First-principles data

| compound | case | functional | remark | EB(F 1s) (adsorbate-free surface E_vac = 0, calibrated to one experimental line) [eV] |
|---|---|---|---|---|
| hydroxylated monoclinic HfO2(-111), with 2.3 terminal OH, 2.3 bridging OH and 2.3 H2O per nm² | F atom (bonded to Mo; one of 2 alike) of intact adsorbed MoF6, coverage 0.76 per nm² | PBEsol ΔSCF on r2SCAN+rVV10 geometries | its lab check passed, but had no case like this; a bond of the surface opens; less sure, as electrons probably drifted into a level that the hole pulls down | 689.61 |